First-principles data

[LC-ωPBE-D3(BJ)/SMD//B3LYP-D4] Si-C oxidation in Si(OH)2F-CH2SiH3 (SiC or SiCO cluster model) by peroxyethanoic acid, aqueous, 3 further explicit waters, etchant at 1 mol/L, multistep oxidation (remark: this method missed its lab check): Gibbs free energy of the reactant complex relative to the separated reactants at 25 °C = 17.4 kJ/mol, Gibbs energy of the addition intermediate at 25 °C measured from the isolated reactants = 66.6 kJ/mol, relative Gibbs free energy of transition state 2 vs. separated reactants, C–O bond forming, Si–C and O–O bonds breaking and H transfer, at 25 °C = 175.4 kJ/mol, Gibbs energy ΔG of the post-reactive complex relative to the reactants at infinite separation (25 °C) = -294.3 kJ/mol
[r2SCAN-D4/SMD//B3LYP-D4] neutral Si–N hydrolysis of Si(NH2)3-NH2 (Si3N4 cluster model) in water, 6 further explicit waters, in pure water, associative path (remark: this method missed its lab check): Gibbs free energy of the reactant complex relative to the separated reactants at 25 °C = 0.0 kJ/mol, relative Gibbs energy of TS1 (Si-O formation, 25 °C, separated reactants taken as zero) = 56.8 kJ/mol, free-energy difference at 25 °C (first intermediate, an adduct, minus separated reactants) = -19.4 kJ/mol, relative free energy at 25 °C of the adduct formed as the second intermediate, with the sum of the isolated reactants set to zero = -22.6 kJ/mol, Gibbs energy at 25 °C of the second transition state, where the silicon–nitrogen bond breaks, referenced to infinitely separated reactants = -15.1 kJ/mol, Gibbs energy ΔG of the post-reactive complex relative to the reactants at infinite separation (25 °C) = -88.4 kJ/mol
[ωB97M-V/SMD//B3LYP-D4] H3PO4-mediated hydrolytic cleavage of the silicon–hydrogen bond of Si(SiH3)2(OH)-H (a molecular model of silicon) in water, 3 further explicit waters, etchant at 1 mol/L, associative path (remark: this method missed its lab check): Gibbs free energy of the reactant complex relative to the separated reactants at 25 °C = 17.0 kJ/mol, G(TS1) − ΣG(isolated reactants) at 25 °C (Si–O bond formation and 2 H transfers) = 99.9 kJ/mol, free-energy difference at 25 °C (first intermediate, an adduct, minus separated reactants) = 90.8 kJ/mol, relative free energy at 25 °C of the adduct formed as the second intermediate, with the sum of the isolated reactants set to zero = 104.1 kJ/mol, ΔG_rel(TS3) vs. separated reactants, Si-H dissociation plus H transfer, 25 °C = 107.5 kJ/mol, Gibbs energy ΔG of the post-reactive complex relative to the reactants at infinite separation (25 °C) = -51.8 kJ/mol
[ωB97M-V/C-PCM//B3LYP-D4] the aqueous cleavage of the Si-O bond of SiF3-OTi(OH)3 (a cluster model of a silicate of Ti) by water (helped by H3PO4), 3 further explicit waters, etchant at 1 mol/L, associative path (remark: this method missed its lab check; includes the metal's uptake of water; the metal may hold too few waters; forms with a further bridge, which can be much lower, were left out): Gibbs free energy of the reactant complex relative to the separated reactants at 25 °C = -4.3 kJ/mol, relative Gibbs energy of TS1 (Si-O formation, 25 °C, separated reactants taken as zero) = 40.1 kJ/mol, free-energy difference at 25 °C (first intermediate, an adduct, minus separated reactants) = 0.9 kJ/mol, ΔG of TS2 vs. separated reactants (H transfer, 25 °C) = 0.9 kJ/mol, relative free energy at 25 °C of the adduct formed as the second intermediate, with the sum of the isolated reactants set to zero = -11.7 kJ/mol, ΔG‡ for Si-O bond formation via TS3 measured from the separated reactants at 25 °C = 18.0 kJ/mol
[ωB97M-V/SMD//B3LYP-D4] hydrolytic cleavage of the Si-O bond in aqueous Si(CH3)(OH)2-OSiH3 (a cluster representing a low-k OSG dielectric), 6 further explicit waters, in pure water, associative path (remark: this method missed its lab check): Gibbs free energy of the reactant complex relative to the separated reactants at 25 °C = 8.0 kJ/mol, Gibbs energy of the addition intermediate at 25 °C measured from the isolated reactants = 95.2 kJ/mol, Gibbs energy at 25 °C of the second transition state, where the silicon–oxygen bond breaks, referenced to infinitely separated reactants = 103.7 kJ/mol, Gibbs energy ΔG of the post-reactive complex relative to the reactants at infinite separation (25 °C) = 27.3 kJ/mol
[r2SCAN-D4/SMD//B3LYP-D4] splitting of the Si–O linkage of Si(NH2)3-OSiH3 (a molecular model of silicon oxynitride) by H3PO4 acting with the H3O⁺ cation in aqueous media, 3 further explicit waters, etchant at 1 mol/L, its parts already together, associative path (remark: this method missed its lab check): Gibbs free energy of the reactant complex relative to the separated reactants at 25 °C = -32.2 kJ/mol, relative Gibbs energy of TS1 (Si-O formation, 25 °C, separated reactants taken as zero) = -9.6 kJ/mol, free-energy difference at 25 °C (first intermediate, an adduct, minus separated reactants) = -103.5 kJ/mol, G(TS2, 2 H transfers) − G(separated reactants) at 25 °C = -86.4 kJ/mol, relative free energy at 25 °C of the adduct formed as the second intermediate, with the sum of the isolated reactants set to zero = -89.6 kJ/mol, G_rel of TS3 (Si–O formation + H transfer, 25 °C, zero at isolated reactants) = -72.9 kJ/mol
[r2SCAN-D4/SMD//B3LYP-D4] aqueous In(NH2)2(NH3)-NHIn(NH2)2(NH3) + OH⁻ reaction (In–N cleavage, InN cluster model), 3 further explicit waters, etchant at 1 mol/L, hydrolysis (remark: this method missed its lab check; includes the metal's uptake of water; the metal may hold too few waters; forms with a further bridge, which can be much lower, were left out): Gibbs free energy of the reactant complex relative to the separated reactants at 25 °C = -124.8 kJ/mol, ΔG(separated reactants → TS) at 25 °C for In–N rupture = -82.3 kJ/mol, Gibbs energy ΔG of the post-reactive complex relative to the reactants at infinite separation (25 °C) = -109.6 kJ/mol
[PBE0-D3(BJ)/SMD//B3LYP-D4] attack of H2O2 on the oxidized germanium nitride surface model GeF3-NHGe(OH)3 in water that cleaves Ge–N and leaves O–O intact, 3 further explicit waters, etchant at 1 mol/L, associative path (remark: this method missed its lab check): Gibbs free energy of the reactant complex relative to the separated reactants at 25 °C = 16.8 kJ/mol, relative Gibbs energy of TS1 (Ge-O formation, 25 °C, separated reactants taken as zero) = 28.9 kJ/mol, free-energy difference at 25 °C (first intermediate, an adduct, minus separated reactants) = -1.4 kJ/mol, relative free energy at 25 °C of the adduct formed as the second intermediate, with the sum of the isolated reactants set to zero = -8.1 kJ/mol, G_rel of the 3rd TS (2 H transfers, T = 25 °C, separated reactants as reference) = -0.9 kJ/mol, G_rel of the 3rd intermediate (adduct, T = 25 °C, zero at isolated reactants) = -27.2 kJ/mol